## ordered Hf₀.₈Ti₀.₂N(100) surface (space group I4/m, #87), 3.5 Å film
PET-OMAD-S (machine-learned potential) results
γ_surf: 2.08 J/m2